DFT results

| Formula | Symmetry | Theory | Result |
|---|---|---|---|
| HfNdSi4C2N5 | Cc | r²SCAN | shear modulus 131 GPa; Young's modulus 322 GPa |
| MoNb3Ti2C6 | C2/m | r²SCAN | shear modulus 208 GPa; Young's modulus 507 GPa |
| BeMgBN | P-3m1 | r²SCAN | shear modulus 148 GPa; Young's modulus 347 GPa |
| Re2BiO6 | C2/c | phonons alone in PBEsol, at 300 K | mean free path of electrons at 300 K 8.3 nm |